DFT results

Calculations on BaAg2Bi2 in I4/mmm, No. 139 with r2SCAN yield a spin polarization P of the electric current (P < 0 for minority spin) of 0.0 %, a smallest unscreened plasma frequency for any polarisation direction of 1.63 eV, a maximum plasma frequency over all directions of 4.03 eV, a ρλ product of 33.2 10⁻¹⁶ Ω m², a resistivity times electron mean free path along the axis where the product is smallest of 24.6 10⁻¹⁶ Ω m² and a product of bulk resistivity and mean free path along the least favourable axis of 108.5 10⁻¹⁶ Ω m². With r2SCAN, we obtain for NbFeRu2 in P4/mmm a spin polarization P of the electric current (P < 0 for minority spin) of 0.0 %, a smallest unscreened plasma frequency for any polarisation direction of 2.84 eV, a maximum plasma frequency over all directions of 4.33 eV, a ρλ product of 17.1 10⁻¹⁶ Ω m², a resistivity times electron mean free path along the axis where the product is smallest of 13.4 10⁻¹⁶ Ω m² and a product of bulk resistivity and mean free path along the least favourable axis of 38.2 10⁻¹⁶ Ω m². With r2SCAN, we obtain for TaReC2 in P-6m2, No. 187 a spin polarization P of the electric current (P < 0 for minority spin) of 0.0 %, a smallest unscreened plasma frequency for any polarisation direction of 1.72 eV, a maximum plasma frequency over all directions of 1.90 eV, a ρλ product of 63.6 10⁻¹⁶ Ω m², a resistivity times electron mean free path along the axis where the product is smallest of 62.2 10⁻¹⁶ Ω m² and a product of bulk resistivity and mean free path along the least favourable axis of 64.3 10⁻¹⁶ Ω m². Calculations on Chevrel phase LiMo6Se8 with r2SCAN yield a spin polarization P of the electric current (P < 0 for minority spin) of 14 %, a smallest unscreened plasma frequency for any polarisation direction of 1.16 eV, a maximum plasma frequency over all directions of 1.39 eV, a ρλ product of 49.4 10⁻¹⁶ Ω m², a resistivity times electron mean free path along the axis where the product is smallest of 47.4 10⁻¹⁶ Ω m² and a product of bulk resistivity and mean free path along the least favourable axis of 54.0 10⁻¹⁶ Ω m². With r2SCAN, we obtain for Zr5NiSb3 in P6_3/mcm, No. 193 a spin polarization P of the electric current (P < 0 for minority spin) of 0.0 %, a smallest unscreened plasma frequency for any polarisation direction of 2.21 eV, a maximum plasma frequency over all directions of 4.46 eV, a ρλ product of 18.2 10⁻¹⁶ Ω m², a resistivity times electron mean free path along the axis where the product is smallest of 9.5 10⁻¹⁶ Ω m² and a product of bulk resistivity and mean free path along the least favourable axis of 33.7 10⁻¹⁶ Ω m². With r2SCAN+rVV10, we obtain for Ba2SrCrN3 in P2_1/m, No. 11 a spin polarization P of the electric current (P < 0 for minority spin) of 0.0 %, an rms Fermi velocity of 3.24 10⁵ m/s, a smallest unscreened plasma frequency for any polarisation direction of 0.32 eV, a ρλ product of 104.0 10⁻¹⁶ Ω m², a resistivity times electron mean free path along the axis where the product is smallest of 38.0 10⁻¹⁶ Ω m² and a largest intraband plasma frequency of 2.12 eV. With r2SCAN, we obtain for PtTe in R-3m, No. 166 a spin polarization P of the electric current (P < 0 for minority spin) of 0.0 %, a smallest unscreened plasma frequency for any polarisation direction of 3.28 eV, a maximum plasma frequency over all directions of 5.43 eV, a ρλ product of 14.3 10⁻¹⁶ Ω m², a resistivity times electron mean free path along the axis where the product is smallest of 11.4 10⁻¹⁶ Ω m² and a product of bulk resistivity and mean free path along the least favourable axis of 28.6 10⁻¹⁶ Ω m². Calculations on RhTe3 in Pnnm with r2SCAN+D4 yield a spin polarization P of the electric current (P < 0 for minority spin) of 0.0 %, an rms Fermi velocity of 2.19 10⁵ m/s, a smallest unscreened plasma frequency for any polarisation direction of 0.46 eV, a largest intraband plasma frequency of 0.56 eV, a ρλ product of 445.0 10⁻¹⁶ Ω m² and a resistivity times electron mean free path along the axis where the product is smallest of 366.0 10⁻¹⁶ Ω m². With r2SCAN+rVV10, we obtain for Ca2PtGe3 in P6/mmm, No. 191 a spin polarization P of the electric current (P < 0 for minority spin) of 0.0 %, an rms Fermi velocity of 6.11 10⁵ m/s, a smallest unscreened plasma frequency for any polarisation direction of 2.82 eV, a ρλ product of 31.1 10⁻¹⁶ Ω m², a resistivity times electron mean free path along the axis where the product is smallest of 19.9 10⁻¹⁶ Ω m² and a product of bulk resistivity and mean free path along the least favourable axis of 43.2 10⁻¹⁶ Ω m². With r2SCAN+rVV10, we obtain for anti-ReO3-type Na3N a spin polarization P of the electric current (P < 0 for minority spin) of 0.0 %, an rms Fermi velocity of 1.86 10⁵ m/s, a smallest unscreened plasma frequency for any polarisation direction of 0.56 eV, a ρλ product of 421.8 10⁻¹⁶ Ω m², a resistivity times electron mean free path along the axis where the product is smallest of 421.8 10⁻¹⁶ Ω m² and a product of bulk resistivity and mean free path along the least favourable axis of 421.8 10⁻¹⁶ Ω m². With PBEsol, we obtain for BaMgGe2 in Pnma a spin polarization P of the electric current (P < 0 for minority spin) of 0.0 % and a ratio of the largest to the intermediate principal plasma frequency of 1.3. With r2SCAN+rVV10, we obtain for La2H5 in R-3m, No. 166 a spin polarization P of the electric current (P < 0 for minority spin) of 0.0 %, an rms Fermi velocity of 4.28 10⁵ m/s, a smallest unscreened plasma frequency for any polarisation direction of 1.26 eV, a ρλ product of 48.7 10⁻¹⁶ Ω m², a resistivity times electron mean free path along the axis where the product is smallest of 37.0 10⁻¹⁶ Ω m² and a product of bulk resistivity and mean free path along the least favourable axis of 131.2 10⁻¹⁶ Ω m². With r2SCAN+rVV10, we obtain for Sr4IrPt3 in P-3m1 a spin polarization P of the electric current (P < 0 for minority spin) of 0.0 %, an rms Fermi velocity of 4.58 10⁵ m/s, a smallest unscreened plasma frequency for any polarisation direction of 2.13 eV, a ρλ product of 26.9 10⁻¹⁶ Ω m², a resistivity times electron mean free path along the axis where the product is smallest of 14.1 10⁻¹⁶ Ω m² and a product of bulk resistivity and mean free path along the least favourable axis of 49.6 10⁻¹⁶ Ω m². With r2SCAN, we obtain for Y2CoRhB4 in Pmn2_1, No. 31 a spin polarization P of the electric current (P < 0 for minority spin) of 0.0 %, a smallest unscreened plasma frequency for any polarisation direction of 0.87 eV, a maximum plasma frequency over all directions of 1.05 eV, a ρλ product of 108.9 10⁻¹⁶ Ω m², a resistivity times electron mean free path along the axis where the product is smallest of 99.6 10⁻¹⁶ Ω m² and a product of bulk resistivity and mean free path along the least favourable axis of 115.6 10⁻¹⁶ Ω m². With r2SCAN+rVV10, we obtain for CuTh2Te6 in Pm, No. 6 a spin polarization P of the electric current (P < 0 for minority spin) of 0.0 %, an rms Fermi velocity of 13.47 10⁵ m/s, a smallest unscreened plasma frequency for any polarisation direction of 0.18 eV, a ρλ product of 44.9 10⁻¹⁶ Ω m², a resistivity times electron mean free path along the axis where the product is smallest of 15.0 10⁻¹⁶ Ω m² and a largest intraband plasma frequency of 6.64 eV. With PBEsol, we obtain for NaLaRhH6 in Pmmm, No. 47 a spin polarization P of the electric current (P < 0 for minority spin) of 0.0 % and a ratio of the largest to the intermediate principal plasma frequency of 3.5.